- conversion of the adsorbed amidinate complex Al(Me-amd)I2 to surface-bound Al(Me-amd)I and I species on IrAl(110) terminated by a mixed aluminum–iridium layer, Me-amd: N,N'-dimethylacetamidinate: rev-vdW-DF2 (remark: this method missed its lab check; an adsorbate has partly split; the barrier may be too low, as DFT didn't follow the whole path) transition-state energy relative to the adsorbed reactant 0.07 eV
- the gas-phase protolysis PtH(MeCp)(CH3)2 + H2 → PtH2(MeCp)(CH3) + CH4: ωB97X-D3(BJ) change in entropy from reactants to products at 298 K and 1 bar 13.9 J/(mol K), ZPE contribution to the enthalpy of reaction 15.6 kJ mol⁻¹
- a shorted capacitor of wurtzite Ga0.67Sc0.33N (0001) between N-ended HfN(111) electrodes, 8 cation planes thick, ordered alloy with zigzag chains of the rarer cation, rock-salt HfN strained to fit the film, abrupt single-domain model: PBEsol on r2SCAN+rVV10 geometries (remark: the same calculation in r2SCAN+rVV10 missed its lab check; an electrode reconstructed; includes any change in the interface's bonding) n-type Schottky barrier for P away from the electrode relative to P toward it 1.42 eV
- alpha-Al2O3 [R-3c], C on Al's site next to Ca on Al's site, charge -3, spin 1/2, about C1 symmetry, nucleus: Ca with 6 O at 2.06 to 2.40 Å and 1 C at 2.75 Å, part of the defect, 2.75 Å from the atom with the most spin: PBEsol on HSE06 geometries ⁴³Ca nuclear quadrupole coupling constant -5.09 MHz, N↑ − N↓ in the atom's Voronoi cell 0.003 electrons
- SiIN(C(CH$_{3}$)(NCH$_{3}$))(CH$_{3}$) at the Co/Si-terminated CoSi$_{2}$(110) surface: rev-vdW-DF2 shortest N-Si distance (adsorbate N, surface Si) 1.76 Å, shortest C-Si distance (adsorbate C, surface Si) 2.02 Å, shortest Si-Co distance (adsorbate Si, surface Co) 2.16 Å, shortest Si_ads–Si_surf distance 2.52 Å, longest carbon-nitrogen bond length in the adsorbate 1.49 Å, internal C-C bond length of the adsorbate 1.53 Å
- alpha-quartz GeO$_{2}$, substitutional N on the O site, total magnetic moment 1 μB for q = 0 and 0 μB for q = -1: DD-r2SCAN (remark: such barriers missed their lab check, and real ones can be far lower) E$_{b}$,n (classical, CC diagram, q = 0 before capture) 0.57 eV, Marcus activation energy for electron capture by the defect in charge state 0 0.58 eV
- O out-diffusion at the Ru(10$\bar{1}$1) surface, weakest-bound O_ads of 7 per cell (10.6 atoms nm⁻²), starting 2.15–4.3 Å below the surface and ending in the first 2.15 Å below it, both at minimum-energy sites, coadsorbates staying on the surface: BEEF-vdW on rescaled rev-vdW-DF2 geometries (remark: not checked against measurements) energy barrier for the entire pathway, neglecting zero-point vibrational energy 1.35 eV
- ScF$_{3}$(100) at its fivefold site, reaction Sc* + 3 F* + 2 CH3CN(g) → Sc vacancy + ScF3(CH3CN)2(g) at a top Sc atom (originally bonded to 5 F), 1.62 nm² surface cell: HSE06-D3(BJ)//r2SCAN+rVV10 (remark: not checked against measurements; includes a rearrangement of the surface; the vacancy's form may be peculiar to r2SCAN+rVV10) overall reaction energy per atom removed 3.94 eV